Within r²SCAN, Si vacancy in MoSi2 (I4/mmm) (remark: not checked against measurements) is found to have an activation volume of migration along the c axis of 4.5 Å^3, a harmonic TST attempt frequency (Vineyard) for hops along c of 6.1 THz and an unstable-mode frequency (magnitude) at the saddle point for diffusion along [001] of 5.5 THz. Within rev-vdW-DF2, the band of the O-H stretch of hydrogen-bonded OH bonded to Si (one mode per cell) at the reacting site after the step O-HfCl3* + MeOH → O-HfCl2(OMe)* + HCl (earlier: HfCl4 binds at O-H and loses Cl as HCl) on hydroxylated α-cristobalite SiO2(101) (single silanols, 4.9 OH/nm²) (slab model with a cell area of 1.6 nm²) (remark: not checked against measurements; the product may have lower forms) is found to have an IR intensity per cell with the field normal to the surface of 170 km/mol. Pt(CH3)2(CO)2 adsorbed on Si-terminated PtSi(011) (axes b < a < c) precovered with 3.8 N(CH3)2 per nm² (1.58 nm² cell) was studied in optB88-vdW//rev-vdW-DF2 (remark: the same calculation in rev-vdW-DF2 missed its lab check on clean surfaces), where its chemisorption or physisorption energy (negative if bound) equals -0.88 eV. the reaction IrO(Cp)* → IrO* + (Cp)* on Ir(211) was studied in harmonic transition-state theory on RPBE//rev-vdW-DF2 (remark: an adsorbate's ring lies on the surface, and has nearly left its metal; no saddle, as the path falls straight to the products), where its log10 of the forward rate constant in s⁻¹ at 200 °C equals 12.9, its log10 of the forward rate constant in s⁻¹ at 300 °C equals 12.8 and its log10 of the forward rate constant in s⁻¹ at 400 °C equals 12.8. Within r2SCAN+rVV10, the band of the skeletal bend at C bonded to As and three C (mixed with the C-As stretch of AsH bonded to Al and C; bend of AsH bonded to Al and C; the higher in wavenumber of 2 such; one mode per cell) at the reacting site after the step AsH2C(CH3)3(g) → AsHC(CH3)3* + H* (at two bonded surface atoms (bare Al and bare As)) on clean AlAs(110) (slab model with a cell area of 1.4 nm²) (remark: not checked against measurements; the product may have lower forms) is found to have an IR intensity per cell with the field normal to the surface of 0.1 km/mol. Within DD-RSH-CAM, Ga on La's site in hexagonal La2O3 (P-3m1) (remark: r2SCAN misplaces the host's 4f levels; the carriers may be the host's own; a charge may not be stable; the host's gap may be too wide) is found to have a (3+/2+) defect level above the top of the valence band of 1.47 eV, a (3+/2+) defect level below the bottom of the conduction band of 4.76 eV, a (2+/0) defect level above the top of the valence band of 1.84 eV and a (2+/0) defect level below the bottom of the conduction band of 4.39 eV. Vacancy-mediated Mn diffusion in Mo3Si (Pm-3n, #223) (replacing molybdenum, with a molybdenum-site vacancy as its partner) was studied in RPBE on r2SCAN geometries, where its magnetic moment of Mn at the transition state equals 1.18 μB. Within r2SCAN+rVV10, perovskite SrHfO3 with 1 La_Sr and 1 Na_Sr substitutions in 8 formula units (lowest-energy ordering sampled, stress-free Pm structure, pseudocubic axes labeled so that a ≤ b ≤ c) (remark: this method missed its lab check; its force constants are noisier than usual) is found to have an a-axis soft-mode frequency of 134 cm-1, a soft phonon frequency for polarization along b of 205 cm-1, an ω_soft (E ∥ c) of 205 cm-1, a Δε_soft/ε_ion along a of 0.13, a ratio of the soft-mode dielectric strength to the ionic permittivity along b of 0.12 and a soft-mode fraction of the ionic dielectric constant along c of 0.10.